According to HSE06, V_O with 2 added H near the a-ZrO2/a-Al2O3 interface (0.1 Å deep in a-Al2O3, measured from interface 1) (remark: one site in one model; a nearby site is lower; a lower state of another sort isn't counted; this method missed its lab check) has an Et − Ev (+2/0), a-ZrO2 of 3.54 eV.
At the TASK level, defect complex of an oxygen vacancy and an added hydrogen atom near the a-ZrO2/a-SiO2 heterointerface (0.3 Å deep in a-ZrO2, measured from interface 1) (remark: one site in one model; includes a wider rearrangement of the stack; its depth differs with its charge; the same calculation in HSE06 missed its lab check) shows an Et − Ev (+1/-1), a-ZrO2 of 3.58 eV.